Within SevenNet-0 (machine-learned potential), VMn2Si [F-43m, cubic] is found to have a K0 of 194 GPa.